We ran DFT-r2SCAN on Zn4InAs3 in R-3m and found that its daylight through a 10 nm film is 23 %, its width of hyperbolic range is 0.02 eV and its mean interband ε2 from 800 to 2500 nm is 4.3. When MgHf4N5 in I4/m is calculated with DFT-r2SCAN, the daylight through a 10 nm film is 61 %, the width of hyperbolic range is 0.00 eV and the mean interband ε2 from 800 to 2500 nm is 11.